Computed values

hydroxylated m-HfO<sub>2</sub>(001) (7.6 bridging OH nm⁻²), reaction O-TaCl4* + H2O → O-TaCl3(OH)* + HCl (co-reactant's ligand exchange; following O-H* + TaCl5 → O-TaCl4* + HCl; the grafted Ta is bonded to two O of the surface), periodic cell with a 1.06 nm² cross section by transition-state theory on r²SCAN+rVV10 (remark: this method missed its lab check on barriers; a higher saddle may lie on the way; the barrier may be largely the molecule's release from another site; the products lie above the transition state) => base-10 logarithm of the forward reaction rate (s⁻¹ per vacant site) for the gaseous reactant at 1 Torr and 300 °C 3.1, base-10 logarithm of the forward reaction rate (s⁻¹ per vacant site) for the gaseous reactant at 1 Torr and 400 °C 3.3, base-10 log of the elementary-step rate constant, in s⁻¹, from the adsorbed initial state at 100 °C -2.4, base-10 log of the elementary-step rate constant, in s⁻¹, from the adsorbed initial state at 200 °C 1.2, base-10 log of the elementary-step rate constant, in s⁻¹, from the adsorbed initial state at 300 °C 3.5, base-10 log of the elementary-step rate constant, in s⁻¹, from the adsorbed initial state at 400 °C 5.1
monoclinic ZrO2 (space group P21/c), La on Zr's site next to Ti on Zr's site, charge 0, spin 1/2, about C1 symmetry, nucleus: O with 3 Zr at 2.06 to 2.14 Å, 2.68 Å from the atom with the most spin by HSE06 (remark: a lower, rearranged state exists; the sign means little, as η is near 1) => ¹⁷O quadrupole coupling constant -0.57 MHz, η<sub>Q</sub> 0.92
amorphous indium gallium zinc oxide with an atomic ratio of In:Ga:Zn = 2:1:3, O atom (bonded to 1 In and 2 Ga; 1.85 Å from the defect) at an O vacancy (charge +2; the missing O was bonded to 2 Ga and 1 Zn; nearest metals Ga at 1.4 Å, Zn at 2.2 Å, Ga at 2.5 Å, Zn at 2.7 Å and Zn at 2.8 Å) by r²SCAN (remark: such values missed their lab check; a learned potential made the glass; includes a lasting rearrangement of the glass) => ¹⁷O QCC (C_Q) 5.03 MHz, asymmetry parameter η of the electric field gradient tensor 0.03
amorphous indium gallium zinc oxide with an atomic ratio of In:Ga:Zn = 3:1:1, O atom (neighbours In at 2.09 Å (which has 5 O), In at 2.14 Å (5 O), Zn at 2.21 Å (4 O), In at 2.21 Å (5 O); 2.48 Å from the defect) at an O vacancy with one H 2.9 Å away (charge -1; as H on metal; the missing O was bonded to 2 In, 1 Ga and 1 Zn; the metals nearest to the vacant site are Ga at 1.4 Å, In at 2.0 Å, In at 2.2 Å, Zn at 2.4 Å and Ga at 3.2 Å) by HSE06 on r²SCAN geometries (remark: such values missed their lab check; a learned potential made the glass; the structure isn't a minimum in HSE06; it may ionize in a larger cell; metals trap two of the electrons, and in HSE06 such forms are almost never as stable as charge +1) => ¹⁷O QCC (C_Q) 3.47 MHz, asymmetry parameter η of the electric field gradient tensor 0.52
fluorinated hexagonal (wurtzite) ZnO(10-10) with a surface F density of 11.9 nm⁻², surface Zn atom (bonded to O and 2 F, and to 2 F of the adsorbate; 2.6 Å below the adsorbate-free surface's top heavy atom) beside intact adsorbed MoF6, 0.75 nm⁻² coverage by PBEsol ΔSCF on r²SCAN+rVV10 geometries (remark: its lab check passed, but had no case like this; the surface is metastable, as it has a lower form; partly dissociated, with a bond stretched by over 18%; its calibration, in a metal, may not carry over; at best metastable, as a reacted form is lower; a bond of the surface opens) => Zn 2p3/2 binding energy (referenced to the vacuum level of the adsorbate-free surface, calibrated to one measured line) 1028.72 eV
4H-SiC, complex of a C antisite on the Si site and N on the C site (CSi–NC), 4H polytype, charge 0, spin 1/2, on the hexagonal site of C and the quasi-cubic site of Si, about Cs symmetry, nucleus: C with 1 C at 1.57 Å and 3 Si at 1.90 to 1.95 Å, 1.57 Å from the atom with the most spin, mean of 2 alike by r²SCAN on HSE06 geometries => spin density integrated over the atom's Voronoi cell 0.012 electrons
α-GaN, complex of Ge on the Ga site and Li on the Ga site (GeGa–LiGa), ground-state structure at each charge state q by HSE06 (remark: not checked against measurements) => variation in defect formation energy with Fermi level at the top of the valence band, charge state -1, isotropic volume change of -1.5% -12 meV, variation in defect formation energy with Fermi level at the top of the valence band, charge state -1, isotropic volume change of +1.5% 3 meV, strain-induced shift in formation energy under -2% in-plane biaxial strain on (001), q = -1, E<sub>F</sub> = E<sub>VBM</sub> -103 meV, strain-induced shift in formation energy under +2% in-plane biaxial strain on (001), q = -1, E<sub>F</sub> = E<sub>VBM</sub> -112 meV, change in defect formation energy at -1% strain under uniaxial stress along [100] for charge state -1, most favorable orientation, Fermi level at the VBM -51 meV, change in defect formation energy at +1% strain under uniaxial stress along [100] for charge state -1, most favorable orientation, Fermi level at the VBM -30 meV
originally adsorbate-free Si(100) with buckled dimer rows in p(2×2) order, with 3.4 I nm⁻² added by adsorption, reaction I(g) → I(surface), lateral cell area of 1.18 nm² by HSE06//r²SCAN+rVV10 (remark: r2SCAN+rVV10 missed its lab check on metals) => mean energy of reaction for building up this coverage from zero -2.86 eV
Al(N(CH3)2)3 adsorbed on Al/Ni-terminated NiAl(110) precovered with 3.7 PF3 per nm², simulation cell of 1.64 nm² in the surface plane by optB88-vdW//rev-vdW-DF2 (remark: the same calculation in rev-vdW-DF2 missed its lab check on clean surfaces; the layer rearranges into a higher form than its reference, and a lower one may exist) => binding energy to the surface (negative if bound) -1.63 eV, change in adsorption energy relative to the clean surface (positive = weaker binding) 1.06 eV
Mg/Si co-substituted AlN in the layered hexagonal phase, kept flat, with cation-site fractions of 16.7% and 16.7%, respectively, Al<sub>32</sub>Mg<sub>8</sub>Si<sub>8</sub>N<sub>48</sub> SQS supercell, one configuration, coherent with wurtzite (0001) at 0% biaxial strain by PBEsol (remark: not checked against measurements) => relative energy with respect to the wurtzite film 395.4 meV per formula unit
CdS (space group P6<sub>3</sub>mc, hexagonal), wurtzite-type, sheared along [2-1-10] on (0001) with the remaining stresses relaxed to zero by r²SCAN => ε<sub>⊥</sub> (normal to the slip plane) at shear strain γ = 1.4% 0.0 %, ε<sub>⊥</sub> (normal to the slip plane) at shear strain γ = 3.5% 0.0 %, ε<sub>⊥</sub> (normal to the slip plane) at shear strain γ = 7% 0.0 %, ε<sub>⊥</sub> (normal to the slip plane) at shear strain γ = 10.5% 0.0 %, ε<sub>⊥</sub> (normal to the slip plane) at shear strain γ = 14% 0.0 %, ε<sub>⊥</sub> (normal to the slip plane) at shear strain γ = 17.5% 0.0 %
zircon-type HfSiO<sub>4</sub>, complex of a Si antisite on the Hf site and H at an interstitial site (Si<sub>Hf</sub>–H<sub>i</sub>), ground-state structure at each charge state q by HSE06 (remark: the supercell may bias an open shell's anisotropy; not checked against measurements) => ε(+2/+1) − E<sub>VBM</sub> at ΔV/V = -1.5% (hydrostatic) 0.303 eV, ε(+2/+1) − E<sub>VBM</sub> at ΔV/V = +1.5% (hydrostatic) 0.375 eV, Fermi level above E<sub>V</sub> at which the stable charge state changes between +2 and +1, with -2% biaxial strain in the (001) plane 0.267 eV, Fermi level above E<sub>V</sub> at which the stable charge state changes between +2 and +1, with +2% biaxial strain in the (001) plane 0.408 eV, Fermi level above E<sub>V</sub> at which the stable charge state changes between +2 and +1, for the lowest-energy defect orientation at -1% strain under uniaxial stress along [100] 0.325 eV, Fermi level above E<sub>V</sub> at which the stable charge state changes between +2 and +1, for the lowest-energy defect orientation at +1% strain under uniaxial stress along [100] 0.357 eV
*CH<sub>3</sub>CH<sub>2</sub>OH → *CH<sub>2</sub>CH<sub>2</sub>OH + *H on Mo(110) predosed with chlorine to 8.9 atoms nm⁻², simulation cell of 1.12 nm² in the surface plane by harmonic transition-state theory on RPBE//rev-vdW-DF2 (remark: the layer rearranges into a higher form than its reference, and a lower one may exist) => log10 of the reverse rate coefficient in s⁻¹ per surface site at 300 °C, for unit coverages of the reacting species 11.4, log10 of the reactive sticking probability at 300 °C, assuming no blocking by the layer -28.3
OsAl (space group Pm-3m), free-standing 0.85 nm thick (110) film, 4 atomic layers, 300 K, current along [001] by PBEsol + non-self-consistent spin-orbit coupling on rescaled r²SCAN geometries (remark: not checked against measurements) => width-normalized ballistic conductance at ΔE<sub>F</sub> = -0.2 eV 11.1 G₀/nm, width-normalized ballistic conductance at ΔE<sub>F</sub> = -0.1 eV 10.7 G₀/nm, width-normalized ballistic conductance at ΔE<sub>F</sub> = +0.1 eV 11.2 G₀/nm, width-normalized ballistic conductance at ΔE<sub>F</sub> = +0.2 eV 10.5 G₀/nm
H_i in the interfacial region of HfO<sub>2</sub> on Si(001), 0.1 Å into the amorphous HfO2 from interface 2, the lower (001) face of Si against HfO2, bonded to 2 Si at charge +1, bonded to 1 Si at charge -1 by HISS (remark: one site in one model; a metastable level in HSE06; its rebonding leaves an atom further out short of a bond; the same calculation in HSE06 missed its lab check) => ε(+1/0) − E<sub>VBM</sub>, Si 0.92 eV, ε(0/-1) − E<sub>VBM</sub>, Si 0.38 eV
CoAl (space group Pm-3m, cubic), unsupported Ø 1.47 nm nanowire with [111] axial orientation, made, wire stoichiometry Al<sub>37</sub>Co<sub>37</sub>, 74 atoms in the 1D unit cell, temperature 300 K, axial current flow by RPBE on rescaled PBEsol geometries (remark: not checked against measurements; functionals differ widely on its moments; the k-mesh may miscount a channel) => ballistic conductance G<sub>b</sub> 11.6 G₀, ballistic conductance per unit area 0.510 ×10¹⁵ S/m², ballistic conductance per unit area relative to bulk 1.21, conductivity relative to bulk at the same constant relaxation time 0.524, majority-spin fraction of the ballistic conductance 46 %
Ga-Zn-O in the amorphous phase (Ga:Zn at. ratio 1:2), Ga atom (neighbours O at 1.82, 1.88 and 1.89 Å; H at 1.57 Å; nearest metal Zn at 3.15 Å; 1.57 Å from the defect) at interstitial H (charge -1; as H on metal; nearest metals Ga at 1.6 Å, Zn at 2.9 Å, Zn at 3.1 Å, Ga at 3.2 Å and Zn at 3.4 Å) by HSE06 on r²SCAN geometries (remark: such values missed their lab check; a learned potential made the glass; usually not the lowest form at this charge) => ⁷¹Ga QCC (C_Q) -22.2 MHz, asymmetry parameter η of the electric field gradient tensor 0.42
HF<sub>2</sub>⁻ attack on the Si-B bond of the SiF<sub>3</sub>-BH<sub>3</sub>⁻ cluster, a model of B-doped Si, in water, 3 extra explicit H2O, [etchant] = 1 M, associative pathway by ωB97M-V/SMD//B3LYP-D4 (remark: this method missed its lab check; continuum solvation is poor at so high a charge) => gas-phase electronic contribution to the activation free energy at 25 °C 306.9 kJ mol⁻¹, continuum solvation correction ΔΔG_solv to the free-energy barrier at 25 °C -256.2 kJ mol⁻¹, zero-point component ΔE<sub>ZPE</sub> of the Gibbs activation energy at 25 °C 2.9 kJ mol⁻¹, thermal enthalpy component of the free energy barrier at 25 °C 0.1 kJ mol⁻¹, entropy term (-TΔS) of the free energy barrier at 25 °C 53.0 kJ mol⁻¹
Cu diffusion along the coincidence interface of Ru(0001) with N-terminated wurtzite AlN(000-1), matched at 4:3 surface cells, rotated by 30°, AlN strained by 0.5% and 0.5% by r²SCAN (remark: this method missed its lab check; an idealized interface) => migration energy of the Cu–vacancy pair on Ru sites along [2-1-10] 2.23 eV, migration energy of the Cu–vacancy pair on Ru sites along [01-10] 2.23 eV
single Mg atom adsorbed on Pt(100) by r²SCAN+rVV10 (remark: this method missed its lab check on metal adatoms) => atomic adsorption energy with respect to the isolated atom (negative means binding) -4.188 eV
α-cristobalite SiO<sub>2</sub>(101) slab with 4.9 single Si–OH groups per square nanometer of surface, reaction O-WF5* + Me2NNH2 → O-WF4(NHNMe2)* + HF (co-reactant's ligand exchange; following O-H* + WF6 → O-WF5* + HF; the grafted W is bonded to one O of the surface), periodic cell with a 1.63 nm² cross section by r²SCAN+rVV10 => TS bond length of the new W-N bond 2.08 angstrom, TS bond length of the new H-O bond 1.17 angstrom, TS bond length of the new H-F bond 1.12 angstrom, saddle-point distance R(N···H) of the bond broken in the reaction 1.33 angstrom, saddle-point distance R(O···H) of the bond broken in the reaction 1.23 angstrom, saddle-point distance R(W···F) of the bond broken in the reaction 2.35 angstrom
alpha-Al<sub>2</sub>O<sub>3</sub> (space group R-3c, rhombohedral), complex of Ca on the Al site and Hf on the Al site (CaAl–HfAl), ground-state structure at each charge state q by DD-r²SCAN (remark: not checked against measurements) => relaxation volume ΔV<sub>rel</sub> of the 0 charge state 22.1 Å³, rate of change of formation energy with (001) in-plane biaxial tensile strain at charge 0 -725 meV/%, dE_f/dε (uniaxial stress ∥ [100], tensile ε > 0, q = 0) -256 meV/%
reaction Ni(tmeda)Cl2* → Ni(tmeda)Cl* + Cl* on Ni/Si-terminated NiSi(010) (axes b < a < c), tmeda: tetramethylethylenediamine by r²SCAN+rVV10//rev-vdW-DF2 (remark: this method puts whole depositions too far uphill; may be bound too weakly, as this method favours another spin) => ΔE<sub>rxn</sub> (species adsorbed separately) -0.81 eV
gaseous SnF(hmds), name: (bis(trimethylsilyl)amido)fluorotin by ωB97X-D3(BJ) => ZPVE 6.322 eV